Computed values

reaction MoO2(acac)2* → MoO(acac)2* + O* on Mo(110) precovered with 1.7 acac per nm², 1.75 nm² cell, acac: acetylacetonate by harmonic transition-state theory on r2SCAN+rVV10//rev-vdW-DF2 (remark: the same calculation in rev-vdW-DF2 missed its lab check on clean surfaces' barriers; the saddle has no imaginary mode on a rigid slab; the layer rearranges into a higher form than its reference, and a lower one may exist; the search may have missed a lower arrangement of the layer; may be too fast, as any rise to the separated fragments isn't counted) -> log10 of the forward rate constant in s⁻¹ (200 °C) 3.9, log10 of the forward rate constant in s⁻¹ (300 °C) 5.4, log10 of the forward rate constant in s⁻¹ (400 °C) 6.4, log10 of the reaction probability per collision from the gas (300 °C, if the layer doesn't block it) 0.0